Computed values

[transition-state theory on RPBE//r2SCAN+rVV10] otherwise clean (110)-oriented InAs surface, reaction H2(g) + CH3* → H* + CH4(g) (exchange with a surface group; the molecule's H atom bonds to the surface group's C atom, and the rest of the molecule stays on the surface) at a surface In atom, H on an adjacent As, 1.57 nm² surface cell (remark: not checked against measurements): log10(rate/s⁻¹) per free site from the gas at 1 Torr, 400 °C = -7.6, log10(rate/s⁻¹) per free site from the gas at 1 Torr, 550 °C = -5.6, log10(rate/s⁻¹) per free site from the gas at 1 Torr, 700 °C = -4.3